Calculated properties

Ti$_{3}$SnO (Cmcm, no. 63), (130) surface by r2SCAN -> work function 3.93 eV
HoSc$_{2}$Fe$_{9}$ (R-3m, no. 166), (01-12) surface by r2SCAN -> surface energy 1.99 J/m2
Nb7Rh6 (R-3m), (01-15) surface by r2SCAN -> work function 4.25 eV
Sc$_{3}$C$_{2}$ (R-3m, no. 166), (0001) surface by r²SCAN+rVV10 -> surface energy 0.77 J/m2
La$_{2}$ZnO$_{4}$ (Pnma, no. 62) by the study of doping limits (r²SCAN, against HSE06's band edges) -> n-type doping limit below the conduction-band bottom 0.92 eV, p-type doping limit above the valence-band top 1.10 eV
NaPb3Cl7 (Cmcm) by r²SCAN+rVV10 -> formation energy -1.52 eV/atom
Nb$_{6}$RuZn (Pm-3, no. 200), (110) surface by r2SCAN -> surface energy 2.68 J/m2
PbZr$_{4}$S$_{8}$ (R-3m, no. 166) by r²SCAN+rVV10 -> calculated band gap 0.00 eV
YIn$_{2}$Sn (P4/mmm, no. 123) by r2SCAN -> density 7.24 g/cm³, energy above competing phases 13 meV/atom, cohesive energy 3.54 eV/atom, states at Fermi level 0.42 per eV per atom
Bi$_{3}$TaO$_{7}$ (C222$_{1}$, no. 20) by HSE06 -> calculated band gap 3.40 eV
Mg$_{2}$CdZnO$_{4}$ (I-42m, no. 121) by DD-RSH-CAM with spin-orbit coupling -> calculated excess of the least direct gap over the band gap by DD-RSH-CAM 0.00 eV
TaMoN (P4/nmm, no. 129), (001) surface by PBEsol -> surface energy 1.51 J/m2